Calculated properties

Crystal  Space group  Case  Functional  Remark  Formation energy E$_{f}$ [eV]
Bi2Sb2Te3  R-3m  neutral Sb vacancy, 28-atom cell, from the pure elements  r²SCAN+D4+SOC  doubtful: it includes the strain energy of another functional's geometry  0.52
NbWSe3Te  P3m1  neutral Se vacancy (site 2 of 6), 48-atom cell, from the pure elements  DFT (r2SCAN)  doubtful: it includes the strain energy of another functional's geometry  3.72
monoclinic Ti$_{4}$PdS$_{8}$  C2/m, no. 12  neutral vacant S site (site 2 of 3), pure-element reservoirs, 26-atom supercell  DFT-PBEsol  -  2.55
triclinic ordered GaP$_{0.875}$As$_{0.125}$  P1, no. 1  neutral antisite As on the P sublattice (site 4 of 7), pure-element reservoirs, 32-atom supercell  DFT-PBEsol  -  0.22